Computed values

Ca<sub>3</sub>NbN<sub>3</sub> (space group Cmcm), neutral V<sub>Ca</sub> (4-fold site), supercell size: 28 atoms by HLE17 (remark: doubtful: the moment doesn't fit the electron count, so bands are partly filled on this k-mesh) => net magnetic moment of the simulation cell (spin only) 0.667 μB, max. atomic spin moment m<sub>s</sub> 0.189 μB
ordered Cd<sub>0.75</sub>Hg<sub>0.25</sub>Te (space group I-42m), Bi<sub>Te</sub>, site fraction 1/16 by optPBE-vdW (remark: doubtful) => net magnetic moment of the simulation cell (spin only) 0.296 μB, max. atomic spin moment m<sub>s</sub> 0.069 μB
cotunnite HfO2 (space group Pnma), Gd substituting for Hf, 25% Gd by WC => net magnetic moment of the simulation cell (spin only) 6 μB, max. atomic spin moment m<sub>s</sub> 6.836 μB
Hf<sub>3</sub>N<sub>2</sub>O<sub>3</sub> (space group Cmc2<sub>1</sub>), C<sub>N</sub> (3-fold site), site fraction 1/8 by LDA => net magnetic moment of the simulation cell (spin only) 1 μB, max. atomic spin moment m<sub>s</sub> 0.671 μB
LaMn2Al2C (space group P4/mmm), neutral La vacancy, 24-atom cell by HISS (remark: doubtful) => net magnetic moment of the simulation cell (spin only) 22.18 μB
In2Al5P5As2 (space group R3m), neutral Al vacancy (site 5 of 5), 42-atom cell by r²SCAN (remark: doubtful: the moment doesn't fit the electron count, so bands are partly filled on this k-mesh) => net magnetic moment of the simulation cell (spin only) 2.749 μB, max. atomic spin moment m<sub>s</sub> 0.295 μB
rhombohedral RbLi₂YCl₆ (space group R-3, #148), V_Li×, 40-site supercell by optPBE-vdW => net magnetic moment of the simulation cell (spin only) 0.999 μB, max. atomic spin moment m<sub>s</sub> 0.075 μB
2H-SnS2 (space group P-3m1), Ag substituting for Sn, 1 in 9 by rVV10 => net magnetic moment of the simulation cell (spin only) 1 μB, max. atomic spin moment m<sub>s</sub> 0.163 μB